{"formula": "rearranged, initially bare monoclinic ZrO2(001) surface at an adsorbed HCl coverage of 0.9 nm⁻²", "case": "cell area 1.07 nm²", "xc": "r2SCAN+rVV10", "remark": "from a provisional projection", "initial mean ICOHP of intact O–Zr backbonds, surface O later bonded to 1 added H [eV]": -6.33, "back-bond strength as mean ICOHP after modification, intact O–Zr bonds of surface O bonded to 1 added H [eV]": -3.86}